Calculated properties

When YCr3Ga2 (P6/mmm) is calculated with PBE, the formation energy from the elements is 0.01 eV atom⁻¹. When MgCr2Pd9 (I4/mmm) is calculated with PBEsol (remark: not the ground state), the N(E) within ~0.4 eV of EF is 1.161 states/eV per atom, the spin polarisation near the Fermi level is 37.05 % and the largest single-site spin moment (m_max) is 2.746 μB.